DFT results

DFT-r2SCAN predicts that CuSF (space group P-1) has a max. atomic-sphere spin moment ms of 0.46 μB.

DFT-HSE06 gives trigonal K₃CaMn₂Cl₉ (space group P-3m1) a theoretical E_gap of 5.70 eV.

DFT-r2SCAN gives AlB2-type tantalum diboride a Ta 5d projected DOS at the Fermi level (states/eV per Ta atom) of 0.63 and a B 2p projected DOS at the Fermi level (states/eV per B atom) of 0.13.

DFT-r2SCAN predicts that rhombohedral CuNi₃Pd₂Te₈ (space group R3m) has a spontaneous magnetization of 0.010 T and a DOS spin polarization at EF of -4 %.